First-principles data

* SiF2I2/NiSi(111) with mixed Ni/Si termination: detailed balance with unit sticking on r2SCAN+rVV10//rev-vdW-DF2 (remark: the same calculation in rev-vdW-DF2 missed its lab check on binding energies) log10(k_des/s⁻¹) at 200 °C 11.0, log10(k_des/s⁻¹) at 300 °C 12.0, log10(k_des/s⁻¹) at 400 °C 12.6
* CH3CH(CH3)CH3 adsorbed on Al-terminated RuAl(100): detailed balance with unit sticking on optB88-vdW//rev-vdW-DF2 (remark: the same calculation in rev-vdW-DF2 missed its lab check on binding energies) log10(k_des/s⁻¹) at 200 °C 10.7, log10(k_des/s⁻¹) at 300 °C 11.4, log10(k_des/s⁻¹) at 400 °C 11.8
* SiI2 adsorbed on the (131) surface of C54-phase TiSi2 with mixed Si/Ti termination (lattice parameters a < b < c): detailed balance with unit sticking on optB88-vdW//rev-vdW-DF2 (remark: the same calculation in rev-vdW-DF2 missed its lab check on binding energies; some starts fell apart, so it may be short-lived) log10(k_des/s⁻¹) at 200 °C -14.7, log10(k_des/s⁻¹) at 300 °C -9.2, log10(k_des/s⁻¹) at 400 °C -5.3
* MoBr3* on Mo(111): detailed balance with unit sticking on r2SCAN+rVV10//rev-vdW-DF2 (remark: the same calculation in rev-vdW-DF2 missed its lab check on binding energies; some starts fell apart, so it may be short-lived) log10(k_des/s⁻¹) at 200 °C -63.2, log10(k_des/s⁻¹) at 300 °C -49.0, log10(k_des/s⁻¹) at 400 °C -39.1
* CH3OH* on Si-terminated t-WSi2(112): detailed balance with unit sticking on r2SCAN+rVV10//rev-vdW-DF2 (remark: the same calculation in rev-vdW-DF2 missed its lab check on binding energies) log10(k_des/s⁻¹) at 200 °C 7.7, log10(k_des/s⁻¹) at 300 °C 9.1, log10(k_des/s⁻¹) at 400 °C 10.0
* SiHI3 on Ni-terminated δ-Ni2Si(100), axes b < a < c: detailed balance with unit sticking on rev-vdW-DF2 (remark: this method missed its lab check on binding energies; some starts fell apart, so it may be short-lived) log10(k_des/s⁻¹) at 200 °C -8.3, log10(k_des/s⁻¹) at 300 °C -3.9, log10(k_des/s⁻¹) at 400 °C -0.8
* SiCl3F adsorbed on Si-terminated IrSi(011) (axes b < a < c): detailed balance with unit sticking on rev-vdW-DF2 (remark: this method missed its lab check on binding energies) log10(k_des/s⁻¹) at 200 °C 12.2, log10(k_des/s⁻¹) at 300 °C 12.8, log10(k_des/s⁻¹) at 400 °C 13.1
* Al(CH3CH(CH2)CH3)Br2/Al3Sc(111) (Al/Sc-terminated): detailed balance with unit sticking on r2SCAN+rVV10//rev-vdW-DF2 (remark: the same calculation in rev-vdW-DF2 missed its lab check on binding energies) log10(k_des/s⁻¹) at 200 °C -4.6, log10(k_des/s⁻¹) at 300 °C -0.7, log10(k_des/s⁻¹) at 400 °C 2.0
* N2H4* on Ir(211): detailed balance with unit sticking on r2SCAN+rVV10//rev-vdW-DF2 (remark: the same calculation in rev-vdW-DF2 missed its lab check on binding energies) log10(k_des/s⁻¹) at 200 °C -6.9, log10(k_des/s⁻¹) at 300 °C -2.8, log10(k_des/s⁻¹) at 400 °C 0.1
* MoO2Br2 on β-Mo2N(001) with both Mo and N atoms in the terminating layer: detailed balance with unit sticking on r2SCAN+rVV10//rev-vdW-DF2 (remark: the same calculation in rev-vdW-DF2 missed its lab check on binding energies) log10(k_des/s⁻¹) at 200 °C -45.6, log10(k_des/s⁻¹) at 300 °C -34.4, log10(k_des/s⁻¹) at 400 °C -26.6
* RuCl3* on Ru(0001): detailed balance with unit sticking on rev-vdW-DF2 (remark: this method missed its lab check on binding energies; some starts fell apart, so it may be short-lived) log10(k_des/s⁻¹) at 200 °C -37.4, log10(k_des/s⁻¹) at 300 °C -27.8, log10(k_des/s⁻¹) at 400 °C -21.1
* HCN adsorbed on the Al-terminated Al3Ta(110) surface: detailed balance with unit sticking on rev-vdW-DF2 (remark: this method missed its lab check on binding energies) log10(k_des/s⁻¹) at 200 °C 3.3, log10(k_des/s⁻¹) at 300 °C 5.7, log10(k_des/s⁻¹) at 400 °C 7.4
* SiH2F2 adsorbed on Si-terminated PtSi(011) (axes b < a < c): detailed balance with unit sticking on rev-vdW-DF2 (remark: this method missed its lab check on binding energies) log10(k_des/s⁻¹) at 200 °C 13.0, log10(k_des/s⁻¹) at 300 °C 13.3, log10(k_des/s⁻¹) at 400 °C 13.4
* NH3 adsorbed on Rh(211): detailed balance with unit sticking on optB88-vdW//rev-vdW-DF2 (remark: the same calculation in rev-vdW-DF2 missed its lab check on binding energies) log10(k_des/s⁻¹) at 200 °C 3.0, log10(k_des/s⁻¹) at 300 °C 5.0, log10(k_des/s⁻¹) at 400 °C 6.4
* SiClI3 adsorbed on Si-terminated tetragonal MoSi2(112): detailed balance with unit sticking on optB88-vdW//rev-vdW-DF2 (remark: the same calculation in rev-vdW-DF2 missed its lab check on binding energies; an adsorbate has partly split) log10(k_des/s⁻¹) at 200 °C -5.1, log10(k_des/s⁻¹) at 300 °C -1.4, log10(k_des/s⁻¹) at 400 °C 1.1
* I adatom on Co/Si-terminated CoSi(100): detailed balance with unit sticking on RPBE//rev-vdW-DF2 (remark: the same calculation in rev-vdW-DF2 missed its lab check on binding energies) log10(k_des/s⁻¹) at 200 °C -9.0, log10(k_des/s⁻¹) at 300 °C -5.0, log10(k_des/s⁻¹) at 400 °C -2.2
* O2/Ti5Si3(0001) with mixed Si/Ti termination: detailed balance with unit sticking on r2SCAN+rVV10//rev-vdW-DF2 (remark: the same calculation in rev-vdW-DF2 missed its lab check on binding energies; run without spin, with rev-vdW-DF2's change with spin added; the program warned about an electronic state; some starts fell apart, so it may be short-lived) log10(k_des/s⁻¹) at 200 °C -7.0, log10(k_des/s⁻¹) at 300 °C -2.9, log10(k_des/s⁻¹) at 400 °C -0.1
* SiH4* on Co(0001): detailed balance with unit sticking on RPBE//rev-vdW-DF2 (remark: the same calculation in rev-vdW-DF2 missed its lab check on binding energies; some starts fell apart, so it may be short-lived) log10(k_des/s⁻¹) at 200 °C 3.6, log10(k_des/s⁻¹) at 300 °C 5.5, log10(k_des/s⁻¹) at 400 °C 6.8
* Al(C2H5)Cl2/IrAl(110) with mixed Al/Ir termination: detailed balance with unit sticking on RPBE//rev-vdW-DF2 (remark: the same calculation in rev-vdW-DF2 missed its lab check on binding energies) log10(k_des/s⁻¹) at 200 °C 8.9, log10(k_des/s⁻¹) at 300 °C 10.4, log10(k_des/s⁻¹) at 400 °C 11.5
* CO adsorbed on the Si-terminated TaSi2(10-12) surface: detailed balance with unit sticking on optB88-vdW//rev-vdW-DF2 (remark: the same calculation in rev-vdW-DF2 missed its lab check on binding energies) log10(k_des/s⁻¹) at 200 °C 1.7, log10(k_des/s⁻¹) at 300 °C 4.1, log10(k_des/s⁻¹) at 400 °C 5.7
* AlCl2I adsorbed on Al-terminated θ-CuAl2(001): detailed balance with unit sticking on RPBE//rev-vdW-DF2 (remark: the same calculation in rev-vdW-DF2 missed its lab check on binding energies) log10(k_des/s⁻¹) at 200 °C 4.6, log10(k_des/s⁻¹) at 300 °C 6.7, log10(k_des/s⁻¹) at 400 °C 8.1
* SiClI3 adsorbed on the Si-terminated NbSi2(10-12) surface: detailed balance with unit sticking on optB88-vdW//rev-vdW-DF2 (remark: the same calculation in rev-vdW-DF2 missed its lab check on binding energies) log10(k_des/s⁻¹) at 200 °C 8.4, log10(k_des/s⁻¹) at 300 °C 9.8, log10(k_des/s⁻¹) at 400 °C 10.8
* Al(CH3)2Cl adsorbed on Al/Co-terminated CoAl(110): detailed balance with unit sticking on RPBE//rev-vdW-DF2 (remark: the same calculation in rev-vdW-DF2 missed its lab check on binding energies; some starts fell apart, so it may be short-lived) log10(k_des/s⁻¹) at 200 °C 12.2, log10(k_des/s⁻¹) at 300 °C 13.1, log10(k_des/s⁻¹) at 400 °C 13.6
* AlHBr2* on W(110): detailed balance with unit sticking on optB88-vdW//rev-vdW-DF2 (remark: the same calculation in rev-vdW-DF2 missed its lab check on binding energies; some starts fell apart, so it may be short-lived) log10(k_des/s⁻¹) at 200 °C -13.0, log10(k_des/s⁻¹) at 300 °C -7.8, log10(k_des/s⁻¹) at 400 °C -4.2
* CH2NH/RhAl(110) with mixed Al/Rh termination: detailed balance with unit sticking on r2SCAN+rVV10//rev-vdW-DF2 (remark: the same calculation in rev-vdW-DF2 missed its lab check on binding energies) log10(k_des/s⁻¹) at 200 °C 2.2, log10(k_des/s⁻¹) at 300 °C 4.9, log10(k_des/s⁻¹) at 400 °C 6.7
* MoCl3 adsorbed on the Si-terminated Mo5Si3(110) surface: detailed balance with unit sticking on optB88-vdW//rev-vdW-DF2 (remark: the same calculation in rev-vdW-DF2 missed its lab check on binding energies) log10(k_des/s⁻¹) at 200 °C -31.4, log10(k_des/s⁻¹) at 300 °C -22.7, log10(k_des/s⁻¹) at 400 °C -16.7
* Al(CH3CH(CH2)CH3)Cl2/NiAl(110) (Al/Ni-terminated): detailed balance with unit sticking on rev-vdW-DF2 (remark: this method missed its lab check on binding energies) log10(k_des/s⁻¹) at 200 °C -0.4, log10(k_des/s⁻¹) at 300 °C 2.8, log10(k_des/s⁻¹) at 400 °C 5.0
* Zn(C2H5)(acac) adsorbed on Ni(111), acac: acetylacetonate: detailed balance with unit sticking on optB88-vdW//rev-vdW-DF2 (remark: the same calculation in rev-vdW-DF2 missed its lab check on binding energies; some starts fell apart, so it may be short-lived) log10(k_des/s⁻¹) at 200 °C -1.7, log10(k_des/s⁻¹) at 300 °C 1.9, log10(k_des/s⁻¹) at 400 °C 4.5
* N2 adsorbed on an aluminum-terminated γ-TiAl(110) slab: detailed balance with unit sticking on r2SCAN+rVV10//rev-vdW-DF2 (remark: the same calculation in rev-vdW-DF2 missed its lab check on binding energies; the slab's lower magnetic state isn't used) log10(k_des/s⁻¹) at 200 °C 3.8, log10(k_des/s⁻¹) at 300 °C 6.1, log10(k_des/s⁻¹) at 400 °C 7.6
* C2H6/HfN(100) with mixed Hf/N termination: detailed balance with unit sticking on optB88-vdW//rev-vdW-DF2 (remark: the same calculation in rev-vdW-DF2 missed its lab check on binding energies; the program warned about an electronic state) log10(k_des/s⁻¹) at 200 °C 11.2, log10(k_des/s⁻¹) at 300 °C 11.7, log10(k_des/s⁻¹) at 400 °C 12.0
* NH3 adsorbed on Cu(111): detailed balance with unit sticking on rev-vdW-DF2 (remark: this method missed its lab check on binding energies) log10(k_des/s⁻¹) at 200 °C 8.7, log10(k_des/s⁻¹) at 300 °C 9.7, log10(k_des/s⁻¹) at 400 °C 10.4
* AlH(N(CH3)2)2 adsorbed on Al-terminated Al3Ti(110): detailed balance with unit sticking on r2SCAN+rVV10//rev-vdW-DF2 (remark: the same calculation in rev-vdW-DF2 missed its lab check on binding energies) log10(k_des/s⁻¹) at 200 °C -12.1, log10(k_des/s⁻¹) at 300 °C -6.6, log10(k_des/s⁻¹) at 400 °C -2.7